With r²SCAN+SOC, we obtain for free holes in BeZnTe2 in #31 a Seebeck coefficient (1e+18 cm⁻³ doping, 300 K) of 380 μV K⁻¹, a Seebeck coefficient (1e+19 cm⁻³ doping, 300 K) of 196 μV K⁻¹, a Seebeck coefficient (1e+20 cm⁻³ doping, 300 K) of 74 μV K⁻¹ and a Seebeck coefficient (1e+21 cm⁻³ doping, 300 K) of 28 μV K⁻¹.
With HSE06+SOC, we obtain for holes in Al2SbAs in I-42d a Seebeck coefficient (1e+18 cm⁻³ doping, 300 K) of 455 μV K⁻¹, a Seebeck coefficient (1e+19 cm⁻³ doping, 300 K) of 268 μV K⁻¹, a Seebeck coefficient (1e+20 cm⁻³ doping, 300 K) of 115 μV K⁻¹ and a Seebeck coefficient (1e+21 cm⁻³ doping, 300 K) of 40 μV K⁻¹.
Calculations on electrons in the conduction band of hafnium(IV) sulfide in #194 with HSE06+SOC yield a Seebeck coefficient (1e+18 cm⁻³ doping, 300 K) of -543 μV K⁻¹, a Seebeck coefficient (1e+19 cm⁻³ doping, 300 K) of -346 μV K⁻¹, a Seebeck coefficient (1e+20 cm⁻³ doping, 300 K) of -162 μV K⁻¹ and a Seebeck coefficient (1e+21 cm⁻³ doping, 300 K) of -47 μV K⁻¹.
Calculations on free holes in Zr2BaO5 in #12 with HSE06+SOC yield a Seebeck coefficient (1e+18 cm⁻³ doping, 300 K) of 656 μV K⁻¹, a Seebeck coefficient (1e+19 cm⁻³ doping, 300 K) of 458 μV K⁻¹, a Seebeck coefficient (1e+20 cm⁻³ doping, 300 K) of 259 μV K⁻¹ and a Seebeck coefficient (1e+21 cm⁻³ doping, 300 K) of 69 μV K⁻¹.
With r²SCAN+SOC, we obtain for electrons in the conduction band of WCdSr2O6 in #14 a Seebeck coefficient (1e+18 cm⁻³ doping, 300 K) of -637 μV K⁻¹, a Seebeck coefficient (1e+19 cm⁻³ doping, 300 K) of -440 μV K⁻¹, a Seebeck coefficient (1e+20 cm⁻³ doping, 300 K) of -258 μV K⁻¹ and a Seebeck coefficient (1e+21 cm⁻³ doping, 300 K) of -123 μV K⁻¹.
Calculations on free holes in BeY2O4 in #62 with r²SCAN+SOC yield a Seebeck coefficient (1e+18 cm⁻³ doping, 300 K) of 627 μV K⁻¹, a Seebeck coefficient (1e+19 cm⁻³ doping, 300 K) of 430 μV K⁻¹, a Seebeck coefficient (1e+20 cm⁻³ doping, 300 K) of 238 μV K⁻¹ and a Seebeck coefficient (1e+21 cm⁻³ doping, 300 K) of 93 μV K⁻¹.
Calculations on electrons in the conduction band of Ga2SrTe4 in #97 with r²SCAN+SOC (remark: The undoped crystal's own electrons and holes change the coefficient by 10 μV/K or more up to 10¹⁸ per cm³ at 600 K and up to 10¹⁹ at 900 K, and the second set's often at heavier doping and lower temperature too. Those values hang on the gap, and on giving electrons and holes the same relaxation time. r2SCAN usually makes a gap too narrow. HSE06 gives these bands a gap of 0.71 eV) yield a Seebeck coefficient (1e+18 cm⁻³ doping, 300 K) of -301 μV K⁻¹, a Seebeck coefficient (1e+19 cm⁻³ doping, 300 K) of -126 μV K⁻¹ and a Seebeck coefficient (1e+20 cm⁻³ doping, 300 K) of -33 μV K⁻¹.
With HSE06+SOC, we obtain for electrons in Sr3GaP3 in Cmce a Seebeck coefficient (1e+18 cm⁻³ doping, 300 K) of -409 μV K⁻¹, a Seebeck coefficient (1e+19 cm⁻³ doping, 300 K) of -218 μV K⁻¹, a Seebeck coefficient (1e+20 cm⁻³ doping, 300 K) of -74 μV K⁻¹ and a Seebeck coefficient (1e+21 cm⁻³ doping, 300 K) of -33 μV K⁻¹.
Calculations on free holes in AuYBa2O6 in #225 with r²SCAN+SOC yield a Seebeck coefficient (1e+18 cm⁻³ doping, 300 K) of 720 μV K⁻¹, a Seebeck coefficient (1e+19 cm⁻³ doping, 300 K) of 522 μV K⁻¹, a Seebeck coefficient (1e+20 cm⁻³ doping, 300 K) of 325 μV K⁻¹ and a Seebeck coefficient (1e+21 cm⁻³ doping, 300 K) of 143 μV K⁻¹.
Calculations on electrons in the conduction band of CaSO4·2H2O in #15 with r²SCAN+SOC yield a Seebeck coefficient (1e+18 cm⁻³ doping, 300 K) of -415 μV K⁻¹, a Seebeck coefficient (1e+19 cm⁻³ doping, 300 K) of -224 μV K⁻¹ and a Seebeck coefficient (1e+20 cm⁻³ doping, 300 K) of -74 μV K⁻¹.
Calculations on free holes in PtBa5Se4 in #139 with r²SCAN+SOC (remark: The undoped crystal's own electrons and holes change the coefficient by 10 μV/K or more up to 10¹⁸ per cm³ at 900 K, and the second set's often at heavier doping and lower temperature too. Those values hang on the gap, and on giving electrons and holes the same relaxation time. r2SCAN usually makes a gap too narrow. HSE06 gives these bands a gap of 1.75 eV) yield a Seebeck coefficient (1e+18 cm⁻³ doping, 300 K) of 583 μV K⁻¹, a Seebeck coefficient (1e+19 cm⁻³ doping, 300 K) of 387 μV K⁻¹, a Seebeck coefficient (1e+20 cm⁻³ doping, 300 K) of 208 μV K⁻¹ and a Seebeck coefficient (1e+21 cm⁻³ doping, 300 K) of 97 μV K⁻¹.
Calculations on free holes in dibismuth tritelluride in #160 with HSE06+SOC yield a Seebeck coefficient (1e+18 cm⁻³ doping, 300 K) of 459 μV K⁻¹, a Seebeck coefficient (1e+19 cm⁻³ doping, 300 K) of 335 μV K⁻¹, a Seebeck coefficient (1e+20 cm⁻³ doping, 300 K) of 150 μV K⁻¹ and a Seebeck coefficient (1e+21 cm⁻³ doping, 300 K) of 66 μV K⁻¹.
Calculations on electrons in BiNbO4 in P-1 with r²SCAN+SOC yield a Seebeck coefficient (1e+18 cm⁻³ doping, 300 K) of -705 μV K⁻¹, a Seebeck coefficient (1e+19 cm⁻³ doping, 300 K) of -507 μV K⁻¹, a Seebeck coefficient (1e+20 cm⁻³ doping, 300 K) of -311 μV K⁻¹ and a Seebeck coefficient (1e+21 cm⁻³ doping, 300 K) of -125 μV K⁻¹.
With HSE06+SOC, we obtain for electrons in the conduction band of Rb4OBr2 in #139 a Seebeck coefficient (1e+18 cm⁻³ doping, 300 K) of -377 μV K⁻¹, a Seebeck coefficient (1e+19 cm⁻³ doping, 300 K) of -190 μV K⁻¹ and a Seebeck coefficient (1e+20 cm⁻³ doping, 300 K) of -57 μV K⁻¹.
With HSE06+SOC, we obtain for free holes in MoW3Se4S4 in #187 a Seebeck coefficient (1e+18 cm⁻³ doping, 300 K) of 404 μV K⁻¹, a Seebeck coefficient (1e+19 cm⁻³ doping, 300 K) of 207 μV K⁻¹, a Seebeck coefficient (1e+20 cm⁻³ doping, 300 K) of 55 μV K⁻¹ and a Seebeck coefficient (1e+21 cm⁻³ doping, 300 K) of 29 μV K⁻¹.
Calculations on electrons in the conduction band of HfSc2MgN4 in #10 with r²SCAN+SOC (remark: The undoped crystal's own electrons and holes change the coefficient by 10 μV/K or more up to 10¹⁸ per cm³ at 300 K, up to 10¹⁹ at 600 K and up to 10²⁰ at 900 K, and the second set's often at heavier doping and lower temperature too. Those values hang on the gap, and on giving electrons and holes the same relaxation time. r2SCAN usually makes a gap too narrow. HSE06 gives these bands a gap of 0.72 eV) yield a Seebeck coefficient (1e+18 cm⁻³ doping, 300 K) of -284 μV K⁻¹, a Seebeck coefficient (1e+19 cm⁻³ doping, 300 K) of -195 μV K⁻¹ and a Seebeck coefficient (1e+20 cm⁻³ doping, 300 K) of -64 μV K⁻¹.
With r²SCAN+SOC, we obtain for electrons in the conduction band of Ca4Se3S in #123 a Seebeck coefficient (1e+18 cm⁻³ doping, 300 K) of -497 μV K⁻¹, a Seebeck coefficient (1e+19 cm⁻³ doping, 300 K) of -302 μV K⁻¹, a Seebeck coefficient (1e+20 cm⁻³ doping, 300 K) of -126 μV K⁻¹ and a Seebeck coefficient (1e+21 cm⁻³ doping, 300 K) of -32 μV K⁻¹.
With r²SCAN+SOC, we obtain for electrons in the conduction band of Y2O4 in #12 a Seebeck coefficient (1e+18 cm⁻³ doping, 300 K) of -615 μV K⁻¹, a Seebeck coefficient (1e+19 cm⁻³ doping, 300 K) of -418 μV K⁻¹, a Seebeck coefficient (1e+20 cm⁻³ doping, 300 K) of -237 μV K⁻¹ and a Seebeck coefficient (1e+21 cm⁻³ doping, 300 K) of -119 μV K⁻¹.
Calculations on holes in YAgP2S6 in P-31c with HSE06+SOC yield a Seebeck coefficient (1e+18 cm⁻³ doping, 300 K) of 708 μV K⁻¹, a Seebeck coefficient (1e+19 cm⁻³ doping, 300 K) of 509 μV K⁻¹, a Seebeck coefficient (1e+20 cm⁻³ doping, 300 K) of 312 μV K⁻¹ and a Seebeck coefficient (1e+21 cm⁻³ doping, 300 K) of 120 μV K⁻¹.
Calculations on free holes in Sn5O6 in #14 with HSE06+SOC yield a Seebeck coefficient (1e+18 cm⁻³ doping, 300 K) of 558 μV K⁻¹, a Seebeck coefficient (1e+19 cm⁻³ doping, 300 K) of 362 μV K⁻¹, a Seebeck coefficient (1e+20 cm⁻³ doping, 300 K) of 184 μV K⁻¹ and a Seebeck coefficient (1e+21 cm⁻³ doping, 300 K) of 56 μV K⁻¹.
With r²SCAN+SOC, we obtain for electrons in Cu2BeSiSe4 in I-42m (remark: The undoped crystal's own electrons and holes change the coefficient by 10 μV/K or more up to 10¹⁸ per cm³ at 900 K, and the second set's often at heavier doping and lower temperature too. Those values hang on the gap, and on giving electrons and holes the same relaxation time. r2SCAN usually makes a gap too narrow. HSE06 gives these bands a gap of 1.63 eV) a Seebeck coefficient (1e+18 cm⁻³ doping, 300 K) of -450 μV K⁻¹, a Seebeck coefficient (1e+19 cm⁻³ doping, 300 K) of -257 μV K⁻¹, a Seebeck coefficient (1e+20 cm⁻³ doping, 300 K) of -98 μV K⁻¹ and a Seebeck coefficient (1e+21 cm⁻³ doping, 300 K) of -35 μV K⁻¹.
With HSE06+SOC, we obtain for electrons in iridarsenite (IrAs2) in P21/c a Seebeck coefficient (1e+18 cm⁻³ doping, 300 K) of -560 μV K⁻¹, a Seebeck coefficient (1e+19 cm⁻³ doping, 300 K) of -363 μV K⁻¹, a Seebeck coefficient (1e+20 cm⁻³ doping, 300 K) of -182 μV K⁻¹ and a Seebeck coefficient (1e+21 cm⁻³ doping, 300 K) of -87 μV K⁻¹.
With r²SCAN+SOC, we obtain for electrons in orthorhombic ZnGeN2 in Pna21 a Seebeck coefficient (1e+18 cm⁻³ doping, 300 K) of -288 μV K⁻¹, a Seebeck coefficient (1e+19 cm⁻³ doping, 300 K) of -117 μV K⁻¹ and a Seebeck coefficient (1e+20 cm⁻³ doping, 300 K) of -31 μV K⁻¹.
With HSE06+SOC, we obtain for electrons in the conduction band of ScRb2Si4O10F in #87 a Seebeck coefficient (1e+18 cm⁻³ doping, 300 K) of -405 μV K⁻¹, a Seebeck coefficient (1e+19 cm⁻³ doping, 300 K) of -218 μV K⁻¹ and a Seebeck coefficient (1e+20 cm⁻³ doping, 300 K) of -68 μV K⁻¹.
Calculations on electrons in the conduction band of NASICON-type AgSn2P3O12 with r²SCAN+SOC yield a Seebeck coefficient (1e+18 cm⁻³ doping, 300 K) of -382 μV K⁻¹, a Seebeck coefficient (1e+19 cm⁻³ doping, 300 K) of -193 μV K⁻¹ and a Seebeck coefficient (1e+20 cm⁻³ doping, 300 K) of -58 μV K⁻¹.
Calculations on free holes in ZnNa2Si2O6 in #43 with HSE06+SOC (remark: The holes are so heavy that they may hop rather than move in bands, which the calculation assumes) yield a Seebeck coefficient (1e+18 cm⁻³ doping, 300 K) of 817 μV K⁻¹, a Seebeck coefficient (1e+19 cm⁻³ doping, 300 K) of 619 μV K⁻¹, a Seebeck coefficient (1e+20 cm⁻³ doping, 300 K) of 421 μV K⁻¹ and a Seebeck coefficient (1e+21 cm⁻³ doping, 300 K) of 225 μV K⁻¹.
With r²SCAN+SOC, we obtain for electrons in the conduction band of HfZn2O4 in #12 a Seebeck coefficient (1e+18 cm⁻³ doping, 300 K) of -365 μV K⁻¹, a Seebeck coefficient (1e+19 cm⁻³ doping, 300 K) of -179 μV K⁻¹ and a Seebeck coefficient (1e+20 cm⁻³ doping, 300 K) of -52 μV K⁻¹.
With r²SCAN+SOC, we obtain for free holes in CaBa2SeO6 in #225 a Seebeck coefficient (1e+18 cm⁻³ doping, 300 K) of 765 μV K⁻¹, a Seebeck coefficient (1e+19 cm⁻³ doping, 300 K) of 566 μV K⁻¹, a Seebeck coefficient (1e+20 cm⁻³ doping, 300 K) of 369 μV K⁻¹ and a Seebeck coefficient (1e+21 cm⁻³ doping, 300 K) of 181 μV K⁻¹.
Calculations on free holes in ZrCa2O4 in #55 with r²SCAN+SOC yield a Seebeck coefficient (1e+18 cm⁻³ doping, 300 K) of 714 μV K⁻¹, a Seebeck coefficient (1e+19 cm⁻³ doping, 300 K) of 516 μV K⁻¹, a Seebeck coefficient (1e+20 cm⁻³ doping, 300 K) of 320 μV K⁻¹ and a Seebeck coefficient (1e+21 cm⁻³ doping, 300 K) of 137 μV K⁻¹.
With r²SCAN+SOC, we obtain for electrons in TiS2 in P63mc (remark: The undoped crystal's own electrons and holes change the coefficient by 10 μV/K or more up to 10¹⁹ per cm³ at 300 K, up to 10²⁰ at 600 K and up to 10²¹ at 900 K, and the second set's often at heavier doping and lower temperature too. Those values, of which some even have their sign reversed, hang on the gap, and on giving electrons and holes the same relaxation time. r2SCAN usually makes a gap too narrow. HSE06 gives these bands a gap of 0.68 eV) a Seebeck coefficient (1e+18 cm⁻³ doping, 300 K) of -61 μV K⁻¹, a Seebeck coefficient (1e+19 cm⁻³ doping, 300 K) of -464 μV K⁻¹, a Seebeck coefficient (1e+20 cm⁻³ doping, 300 K) of -296 μV K⁻¹ and a Seebeck coefficient (1e+21 cm⁻³ doping, 300 K) of -112 μV K⁻¹.
With r²SCAN+SOC, we obtain for electrons in the conduction band of V4Ag2SrO12 in #125 (remark: The electrons are so heavy that they may hop rather than move in bands, which the calculation assumes) a Seebeck coefficient (1e+18 cm⁻³ doping, 300 K) of -756 μV K⁻¹, a Seebeck coefficient (1e+19 cm⁻³ doping, 300 K) of -558 μV K⁻¹, a Seebeck coefficient (1e+20 cm⁻³ doping, 300 K) of -359 μV K⁻¹ and a Seebeck coefficient (1e+21 cm⁻³ doping, 300 K) of -160 μV K⁻¹.
With r²SCAN+SOC, we obtain for electrons in the conduction band of GeRuS in #31 (remark: The undoped crystal's own electrons and holes change the coefficient by 10 μV/K or more up to 10¹⁸ per cm³ at 600 K and up to 10¹⁹ at 900 K, and the second set's often at heavier doping and lower temperature too. Those values hang on the gap, and on giving electrons and holes the same relaxation time. r2SCAN usually makes a gap too narrow. HSE06 gives these bands a gap of 1.34 eV) a Seebeck coefficient (1e+18 cm⁻³ doping, 300 K) of -579 μV K⁻¹, a Seebeck coefficient (1e+19 cm⁻³ doping, 300 K) of -383 μV K⁻¹, a Seebeck coefficient (1e+20 cm⁻³ doping, 300 K) of -203 μV K⁻¹ and a Seebeck coefficient (1e+21 cm⁻³ doping, 300 K) of -84 μV K⁻¹.